r2SCAN with spin–orbit coupling gives CB electrons in ZnIn2SnSb4 (I-42m) (remark: The undoped crystal's own electrons and holes change the coefficient by 10 μV/K or more up to 10¹⁹ per cm³ at 600 K and up to 10¹⁹ at 900 K, and the second set's often at heavier doping and lower temperature too. Those values hang on the gap, and on giving electrons and holes the same relaxation time. r2SCAN usually makes a gap too narrow. HSE06 gives these bands a gap of 0.22 eV) a Seebeck coefficient α for a doping density of 1e+18/cm³ at 900 K of -96 μV/K, a Seebeck coefficient α for a doping density of 1e+19/cm³ at 900 K of -148 μV/K and a Seebeck coefficient α for a doping density of 1e+20/cm³ at 900 K of -153 μV/K.

HSE06 with spin–orbit coupling predicts that CB electrons in Cu3TaTeSe2S (Cm) has a Seebeck coefficient α for a doping density of 1e+18/cm³ at 900 K of -742 μV/K, a Seebeck coefficient α for a doping density of 1e+19/cm³ at 900 K of -544 μV/K, a Seebeck coefficient α for a doping density of 1e+20/cm³ at 900 K of -345 μV/K and a Seebeck coefficient α for a doping density of 1e+21/cm³ at 900 K of -148 μV/K.

HSE06 with spin–orbit coupling predicts that CB electrons in Sr4LaO(BO3)3 (Cm) has a Seebeck coefficient α for a doping density of 1e+18/cm³ at 900 K of -567 μV/K, a Seebeck coefficient α for a doping density of 1e+19/cm³ at 900 K of -370 μV/K, a Seebeck coefficient α for a doping density of 1e+20/cm³ at 900 K of -185 μV/K and a Seebeck coefficient α for a doping density of 1e+21/cm³ at 900 K of -58 μV/K.

HSE06 with spin–orbit coupling gives CB electrons in lithium pyrosilicate (P-421m) a Seebeck coefficient α for a doping density of 1e+18/cm³ at 900 K of -581 μV/K, a Seebeck coefficient α for a doping density of 1e+19/cm³ at 900 K of -384 μV/K, a Seebeck coefficient α for a doping density of 1e+20/cm³ at 900 K of -195 μV/K and a Seebeck coefficient α for a doping density of 1e+21/cm³ at 900 K of -62 μV/K.

r2SCAN with spin–orbit coupling predicts that CB electrons in Sn3GeO8 (Immm) has a Seebeck coefficient α for a doping density of 1e+18/cm³ at 900 K of -446 μV/K, a Seebeck coefficient α for a doping density of 1e+19/cm³ at 900 K of -253 μV/K and a Seebeck coefficient α for a doping density of 1e+20/cm³ at 900 K of -95 μV/K.

r2SCAN with spin–orbit coupling gives CB electrons in 2H-copper scandium oxide a Seebeck coefficient α for a doping density of 1e+18/cm³ at 900 K of -783 μV/K, a Seebeck coefficient α for a doping density of 1e+19/cm³ at 900 K of -585 μV/K, a Seebeck coefficient α for a doping density of 1e+20/cm³ at 900 K of -389 μV/K and a Seebeck coefficient α for a doping density of 1e+21/cm³ at 900 K of -204 μV/K.

HSE06 with spin–orbit coupling gives holes in LaY15O24 (C2) (remark: The holes are so heavy that they may hop rather than move in bands, which the calculation assumes) a Seebeck coefficient α for a doping density of 1e+18/cm³ at 900 K of 832 μV/K, a Seebeck coefficient α for a doping density of 1e+19/cm³ at 900 K of 633 μV/K, a Seebeck coefficient α for a doping density of 1e+20/cm³ at 900 K of 435 μV/K and a Seebeck coefficient α for a doping density of 1e+21/cm³ at 900 K of 239 μV/K.

r2SCAN with spin–orbit coupling gives p-type carriers in TiSi2O6 (C2/c) a Seebeck coefficient α for a doping density of 1e+18/cm³ at 900 K of 798 μV/K, a Seebeck coefficient α for a doping density of 1e+19/cm³ at 900 K of 600 μV/K, a Seebeck coefficient α for a doping density of 1e+20/cm³ at 900 K of 402 μV/K and a Seebeck coefficient α for a doping density of 1e+21/cm³ at 900 K of 208 μV/K.

HSE06 with spin–orbit coupling predicts that CB electrons in sodium hexafluoroarsenate (Fm-3m) has a Seebeck coefficient α for a doping density of 1e+18/cm³ at 900 K of -608 μV/K, a Seebeck coefficient α for a doping density of 1e+19/cm³ at 900 K of -411 μV/K, a Seebeck coefficient α for a doping density of 1e+20/cm³ at 900 K of -220 μV/K and a Seebeck coefficient α for a doping density of 1e+21/cm³ at 900 K of -72 μV/K.

r2SCAN with spin–orbit coupling predicts that p-type carriers in InPSeS3 (P1) has a Seebeck coefficient α for a doping density of 1e+18/cm³ at 900 K of 712 μV/K, a Seebeck coefficient α for a doping density of 1e+19/cm³ at 900 K of 515 μV/K, a Seebeck coefficient α for a doping density of 1e+20/cm³ at 900 K of 324 μV/K and a Seebeck coefficient α for a doping density of 1e+21/cm³ at 900 K of 166 μV/K.

HSE06 with spin–orbit coupling predicts that p-type carriers in kesterite AgCuZnSnSe4 has a Seebeck coefficient α for a doping density of 1e+18/cm³ at 900 K of 396 μV/K, a Seebeck coefficient α for a doping density of 1e+19/cm³ at 900 K of 486 μV/K, a Seebeck coefficient α for a doping density of 1e+20/cm³ at 900 K of 300 μV/K and a Seebeck coefficient α for a doping density of 1e+21/cm³ at 900 K of 140 μV/K.

r2SCAN with spin–orbit coupling predicts that holes in SrHg2Sn2 (C2/m) (remark: The undoped crystal's own electrons and holes change the coefficient by 10 μV/K or more up to 10²¹ per cm³ at 300 K, up to 10²¹ at 600 K and up to 10²¹ at 900 K, and the second set's often at heavier doping and lower temperature too. Those values, of which some even have their sign reversed, hang on the overlap, and on giving electrons and holes the same relaxation time. r2SCAN can close a real gap) has a Seebeck coefficient α for a doping density of 1e+18/cm³ at 900 K of -11 μV/K, a Seebeck coefficient α for a doping density of 1e+19/cm³ at 900 K of -11 μV/K, a Seebeck coefficient α for a doping density of 1e+20/cm³ at 900 K of -11 μV/K and a Seebeck coefficient α for a doping density of 1e+21/cm³ at 900 K of -7 μV/K.

r2SCAN with spin–orbit coupling gives p-type carriers in Ba2LaZn2TaO8 (P4/mmm) (remark: The undoped crystal's own electrons and holes change the coefficient by 10 μV/K or more up to 10¹⁸ per cm³ at 300 K, up to 10¹⁹ at 600 K and up to 10²⁰ at 900 K, and the second set's often at heavier doping and lower temperature too. Those values, of which some even have their sign reversed, hang on the gap, and on giving electrons and holes the same relaxation time. r2SCAN usually makes a gap too narrow. HSE06 gives these bands a gap of 1.27 eV) a Seebeck coefficient α for a doping density of 1e+18/cm³ at 900 K of -38 μV/K, a Seebeck coefficient α for a doping density of 1e+19/cm³ at 900 K of 5 μV/K, a Seebeck coefficient α for a doping density of 1e+20/cm³ at 900 K of 203 μV/K and a Seebeck coefficient α for a doping density of 1e+21/cm³ at 900 K of 84 μV/K.

HSE06 with spin–orbit coupling predicts that CB electrons in GaGeS (R-3m) has a Seebeck coefficient α for a doping density of 1e+18/cm³ at 900 K of -354 μV/K, a Seebeck coefficient α for a doping density of 1e+19/cm³ at 900 K of -242 μV/K and a Seebeck coefficient α for a doping density of 1e+20/cm³ at 900 K of -119 μV/K.

r2SCAN with spin–orbit coupling gives p-type carriers in calcium chromate (Cmcm) a Seebeck coefficient α for a doping density of 1e+18/cm³ at 900 K of 810 μV/K, a Seebeck coefficient α for a doping density of 1e+19/cm³ at 900 K of 612 μV/K, a Seebeck coefficient α for a doping density of 1e+20/cm³ at 900 K of 413 μV/K and a Seebeck coefficient α for a doping density of 1e+21/cm³ at 900 K of 217 μV/K.

HSE06 with spin–orbit coupling predicts that p-type carriers in MgScRhO4 (Imma) has a Seebeck coefficient α for a doping density of 1e+18/cm³ at 900 K of 730 μV/K, a Seebeck coefficient α for a doping density of 1e+19/cm³ at 900 K of 532 μV/K, a Seebeck coefficient α for a doping density of 1e+20/cm³ at 900 K of 336 μV/K and a Seebeck coefficient α for a doping density of 1e+21/cm³ at 900 K of 161 μV/K.

HSE06 with spin–orbit coupling predicts that p-type carriers in Sr2Ti3O8 (C2/m) has a Seebeck coefficient α for a doping density of 1e+18/cm³ at 900 K of 840 μV/K, a Seebeck coefficient α for a doping density of 1e+19/cm³ at 900 K of 641 μV/K, a Seebeck coefficient α for a doping density of 1e+20/cm³ at 900 K of 443 μV/K and a Seebeck coefficient α for a doping density of 1e+21/cm³ at 900 K of 250 μV/K.

r2SCAN with spin–orbit coupling gives CB electrons in stannite-type CZGSe (remark: The undoped crystal's own electrons and holes change the coefficient by 10 μV/K or more up to 10¹⁸ per cm³ at 300 K, up to 10¹⁹ at 600 K and up to 10²⁰ at 900 K, and the second set's often at heavier doping and lower temperature too. Those values hang on the gap, and on giving electrons and holes the same relaxation time. r2SCAN usually makes a gap too narrow. HSE06 gives these bands a gap of 0.73 eV) a Seebeck coefficient α for a doping density of 1e+18/cm³ at 900 K of -77 μV/K, a Seebeck coefficient α for a doping density of 1e+19/cm³ at 900 K of -111 μV/K and a Seebeck coefficient α for a doping density of 1e+20/cm³ at 900 K of -153 μV/K.

r2SCAN with spin–orbit coupling gives p-type carriers in ZnPSeS2 (C2/m) a Seebeck coefficient α for a doping density of 1e+18/cm³ at 900 K of 708 μV/K, a Seebeck coefficient α for a doping density of 1e+19/cm³ at 900 K of 510 μV/K, a Seebeck coefficient α for a doping density of 1e+20/cm³ at 900 K of 313 μV/K and a Seebeck coefficient α for a doping density of 1e+21/cm³ at 900 K of 130 μV/K.

HSE06 with spin–orbit coupling gives holes in Ba3Ga3TaSi2O14 (P321) a Seebeck coefficient α for a doping density of 1e+18/cm³ at 900 K of 811 μV/K, a Seebeck coefficient α for a doping density of 1e+19/cm³ at 900 K of 613 μV/K, a Seebeck coefficient α for a doping density of 1e+20/cm³ at 900 K of 415 μV/K and a Seebeck coefficient α for a doping density of 1e+21/cm³ at 900 K of 218 μV/K.

r2SCAN with spin–orbit coupling predicts that CB electrons in La2(CN2)NCl (Cmmm) has a Seebeck coefficient α for a doping density of 1e+18/cm³ at 900 K of -681 μV/K, a Seebeck coefficient α for a doping density of 1e+19/cm³ at 900 K of -483 μV/K, a Seebeck coefficient α for a doping density of 1e+20/cm³ at 900 K of -290 μV/K and a Seebeck coefficient α for a doping density of 1e+21/cm³ at 900 K of -114 μV/K.

r2SCAN with spin–orbit coupling gives CB electrons in AgIn2AsTe2 (I-4m2) (remark: The undoped crystal's own electrons and holes change the coefficient by 10 μV/K or more up to 10¹⁸ per cm³ at 600 K and up to 10¹⁹ at 900 K, and the second set's often at heavier doping and lower temperature too. Those values hang on the gap, and on giving electrons and holes the same relaxation time. r2SCAN usually makes a gap too narrow. HSE06 gives these bands a gap of 0.34 eV) a Seebeck coefficient α for a doping density of 1e+18/cm³ at 900 K of -75 μV/K and a Seebeck coefficient α for a doping density of 1e+19/cm³ at 900 K of -107 μV/K.

r2SCAN with spin–orbit coupling gives CB electrons in PtSe4 (P21/c) (remark: The undoped crystal's own electrons and holes change the coefficient by 10 μV/K or more up to 10²¹ per cm³ at 300 K, up to 10²¹ at 600 K and up to 10²¹ at 900 K, and the second set's often at heavier doping and lower temperature too. Those values hang on the overlap, and on giving electrons and holes the same relaxation time. r2SCAN can close a real gap. HSE06 gives these bands no gap) a Seebeck coefficient α for a doping density of 1e+18/cm³ at 900 K of -13 μV/K, a Seebeck coefficient α for a doping density of 1e+19/cm³ at 900 K of -13 μV/K, a Seebeck coefficient α for a doping density of 1e+20/cm³ at 900 K of -16 μV/K and a Seebeck coefficient α for a doping density of 1e+21/cm³ at 900 K of -33 μV/K.

HSE06 with spin–orbit coupling predicts that CB electrons in LiCaGaF6 (P-31c) has a Seebeck coefficient α for a doping density of 1e+18/cm³ at 900 K of -572 μV/K, a Seebeck coefficient α for a doping density of 1e+19/cm³ at 900 K of -375 μV/K and a Seebeck coefficient α for a doping density of 1e+20/cm³ at 900 K of -189 μV/K.